Computed values

- lanthanum cobalt oxide La6CoO12 (No. 148): DFT (PBEsol) incompressibility 126 GPa
- intermetallic NbW4 (No. 87): MACE-MPA-0 (machine-learned potential) incompressibility 331 GPa
- AlGaNAs (No. 26): PET-OMat-S (machine-learned potential) incompressibility 102 GPa
- Hf2N2S (No. 139): SG4 incompressibility 138 GPa